First-principles data

At the r²SCAN+rVV10 level, a 3-atom Co cluster on Si(100)-(2×1):H with one H on each dimer atom (putative global minimum, including any reaction with the surface) (remark: an atom lies within the surface; it reacts with the surface, and a lower structure may well be missing) shows a shortest Co-Co distance within the cluster of 2.66 Å, a shortest distance to a surface Si atom of 2.19 Å, a net Bader charge on the cluster of -0.88 e, a net Hirshfeld spin moment on the cluster of 2.9 μB and an adhesion energy against the free cluster frozen in this shape (positive if bound) of 8.13 eV.
According to rev-vdW-DF2, the reaction Ru(cyclo[CCHCHCHCH])(Cp)* → Ru(Cp)* + cyclo[CCHCHCHCH]* on Ru(10-15) (remark: this method puts whole depositions too far uphill) has a reaction energy (each species adsorbed separately) of -0.94 eV.
At the scalar-relativistic Hartree-Fock level, an isolated Ca⁰–Hg⁰ atom pair (most stable electronic state found, E = 0 for the dissociated atoms) (remark: not checked against measurements) shows an interaction energy (0.7 Å apart) of 723.5 eV, an interaction energy (0.8 Å apart) of 433.3 eV, an interaction energy (0.9 Å apart) of 270.1 eV, an interaction energy (1 Å apart) of 174.8 eV, an interaction energy (1.1 Å apart) of 116.3 eV and an interaction energy (1.2 Å apart) of 79.12 eV.
At the r²SCAN+rVV10 level, the band of the symmetric Si-C stretch of CH3 bonded to Si (mixed with the skeletal bend at Al bonded to six O; one mode per cell) at the reacting site after the step O-H* + SiMe3Cl → O-SiMe3* + HCl on surface-hydroxylated α-Al2O3(0001) with bridge-bonded OH at an areal density of 15.3 nm⁻² (1.4 nm² supercell) (remark: such values missed their lab check in r2SCAN+rVV10; the product may have lower forms; less sure, as it couples to atoms that were held) shows a harmonic wavenumber of 643 cm-1.